Calculated properties

trigonal Nb2W2SSe7 (P3m1)
functional: DFT-LDA
density of states within about 0.4 eV of the Fermi energy: 0.393 states/eV per atom

ZrGe2SiO8 (Pmmm)
functional: AM05
formation energy from the elements: -2.15 eV/atom

HfC (P63mc)
functional: DFT (PBE)
length of lattice vector a: 3.679 Å
lattice constant c: 10.80 Å

hexagonal Zr6FeTeS (P-6)
functional: LAK
cell volume per atom: 20.5 Å³/atom

orthorhombic Al2GaPAs2(100) surface (Imm2), 9.9 Å slab
functional: HSE06@PBE
computed bandgap: 1.42 eV

CuRh2N2Cl2 (R3m)
functional: AM05
density of states within about 0.4 eV of the Fermi energy: 0.432 states/eV per atom

monoclinic silver diphosphide(001) surface (P21/c), 7.1 Å slab
functional: DFT (PBE)
remark: doubtful: it includes the strain energy of another functional's geometry
γ_surf: 0.97 J m⁻²

TiFe2C (Fm-3m)
functional: r2SCAN meta-GGA
cell volume per atom: 9.5 Å³/atom